1. amorphous InGaZnO4 of low density (5.24 g/cm³), Zn atom (with a share of the trapped electrons; neighbours O at 1.95 and 2.18 Å; H at 1.97 Å; nearest metal In at 2.61 Å; 1.47 Å from the defect) at an O vacancy holding one H (charge -1; as H on metal; the missing O was bonded to 1 In, 1 Ga and 1 Zn; nearest metals Zn at 1.5 Å, Ga at 1.9 Å, In at 2.2 Å, Zn at 2.7 Å and In at 3.1 Å): r²SCAN (remark: such values missed their lab check; a learned potential made the glass; metals trap two of the electrons, and in HSE06 such forms are almost never as stable as charge +1) zinc-67 quadrupolar coupling C_Q -28.5 MHz, EFG tensor asymmetry 0.62